1. ScAgTe2O8 (Cmmm), (010) surface, 3.6 Å film: MACE-MPA-0 (machine-learned potential) surface energy 0.36 J/m2
2. Sc₂S(101) slab (P4/nmm), slab thickness = 10.1 Å: HSE (remark: doubtful: it includes the strain energy of another functional's geometry) surface energy 1.32 J/m2